one Mg adatom at the A step of Ti(0001), the step with a square microfacet was studied in transition-state theory on PBEsol (remark: the same calculation in r2SCAN+rVV10 missed its lab check on barriers), where its hop-over (roll-over) step-descent rate per path at 25 °C equals 0.10 s⁻¹, its hop-over (roll-over) step-descent rate per path at 100 °C equals 53 s⁻¹, its hop-over (roll-over) step-descent rate per path at 250 °C equals 67000 s⁻¹ and its hop-over (roll-over) step-descent rate per path at 400 °C equals 3.5e+06 s⁻¹.